First-principles data

bare W(110), reaction Hf(NMe2)4 → Hf(NMe2)3* + NMe2* (Hf(NMe2)4 = tetrakis(dimethylamido)hafnium) at a full inhibitor layer of pentanenitrile (bound by BuCN → C5H8N* + ½ H2; 2.7 per nm²), 1.48 nm² cell / r2SCAN+rVV10 / net Bader charge of the reacting W atom at the TS 0.63 e / net Bader charge of the reacting Hf atom at the TS 2.42 e / net Bader charge of the reacting N atom at the TS -1.20 e